Computed values

| formula | symmetry | theory | result |
|---|---|---|---|
| SnSi2O6 | C222 | rigid-ion Morse (force field) | average volume per atom 17 A^3/atom |
| Ba₂LaRuO₆ (barium lanthanum ruthenium oxide) | C2/m | r2SCAN | magnetic moment 0.3 μ_B/atom |